Calculated properties

a single Au adatom at a B step (with a triangular microfacet) of Al(111) was studied in transition-state theory on r2SCAN+rVV10 (remark: this method missed its lab check on barriers; the prefactor is assumed, and may be tenfold off; only a scale, as the barrier is under 3 kT), where its single-path rate of adatom descent at the step via atomic exchange at 25 °C equals 7.6e+10 s⁻¹, its single-path rate of adatom descent at the step via atomic exchange at 100 °C equals 1.4e+11 s⁻¹, its single-path rate of adatom descent at the step via atomic exchange at 250 °C equals 2.7e+11 s⁻¹ and its single-path rate of adatom descent at the step via atomic exchange at 400 °C equals 3.9e+11 s⁻¹.
Within transition-state theory on PBEsol with r2SCAN+rVV10's prefactor, an adsorbed Sn monomer at a type-B step (triangular microfacet) on Ag(111) (remark: the same calculation in r2SCAN+rVV10 missed its lab check on barriers; the adatom is metastable, as it's lower once it enters or rearranges the surface; the prefactor is assumed, and may be tenfold off; only a scale, as the barrier is under 3 kT) is found to have a single-path rate of adatom descent at the step via atomic exchange at 25 °C of 9.8e+11 s⁻¹, a single-path rate of adatom descent at the step via atomic exchange at 100 °C of 1e+12 s⁻¹, a single-path rate of adatom descent at the step via atomic exchange at 250 °C of 1.1e+12 s⁻¹ and a single-path rate of adatom descent at the step via atomic exchange at 400 °C of 1.1e+12 s⁻¹.